Calculated properties

DFT (r2SCAN) gives PbZrSn2O7 (space group P21/m) a m_e* of 0.76 m₀.
HSE12s gives NiAl4 (space group I4/m) a computed E_g of 0.0 eV.